Formula	Symmetry	Theory	Calculated excess of the least direct gap over the band gap in mBJ [eV]
Sr₂CdAs₂	Cmc2₁	mBJ	0.00